Simulation summary

Compound, Case, Method, Remark, ΔE_TS relative to the clean surface (gas-phase reference for both) [eV]
H abstraction from H2O* forming OH* and H* on Ir(111) functionalized with 3.1 acac per nm², "1.61 nm² cell, acac: acetylacetonate", rev-vdW-DF2, "this method missed its lab check on clean surfaces' barriers; the layer has a lower arrangement that the search missed; the barrier may be too high, as the path starts above the reactants' lowest state; counts from the reactant's rearranged layer; the top may be too high, as its layer is in a higher form than the reactant's; the search may have missed a lower arrangement of the layer; the clean surface's cell may differ in width", -0.22
reaction Ti(N(CH3)2)2Cl2* → Ti(N(CH3)2)2Cl* + Cl* on Si-terminated C54-TiSi2(111) precovered with 13.9 H per nm², 1.36 nm² surface supercell, optB88-vdW//rev-vdW-DF2, the same calculation in rev-vdW-DF2 missed its lab check on clean surfaces' barriers; the surface itself rearranges; may include a further rebuilding of the surface; it binds differently on the clean surface, 1.05
the reaction Ti(CH3)Cl3* → TiCl3* + CH3* on Al-terminated γ-TiAl(110) precovered with 6.6 C2H5 per nm², 1.37 nm² cell, optB88-vdW//rev-vdW-DF2, "the same calculation in rev-vdW-DF2 missed its lab check on clean surfaces' barriers; the barrier may be far too high, as the path may not begin at the reactant's lowest pose; the surface itself rearranges; the layer rearranges into a higher form than its reference, and a lower one may exist; may include a further rebuilding of the surface; it binds differently on the clean surface", 4.25
SiH2I2* → SiHI2* + H* step on Ni-terminated δ-Ni2Si (100) (indexed with b < a < c) bearing a precoverage of 22.9 Ni per square nanometre, 1.05 nm² surface supercell, r2SCAN+rVV10//rev-vdW-DF2, the same calculation in rev-vdW-DF2 missed its lab check on clean surfaces' barriers; may include the slab's own magnetism; the saddle is mainly another motion than the bond's breaking; it binds differently on the clean surface; further bonds break past the saddle, 1.24